Q: What does r2SCAN+rVV10 give for a ferroelectric Pca2_1 Hf0.5Zr0.5O2(001) film sandwiched between Mo(110) electrodes under short-circuit conditions (8 cation planes thick, ordered alloy, bcc Mo strained to fit the film, abrupt single-domain model, polarization counted from cubic fluorite, with 1/2 O removed for each outermost cation at its top interface, polarized toward the top interface) (remark: not checked against measurements; includes any change in the interface's reconstruction)?
A: The uncorrected oxygen removal energy at the stoichiometric interface with respect to O2 at 0 K is 4.81 eV per O removed.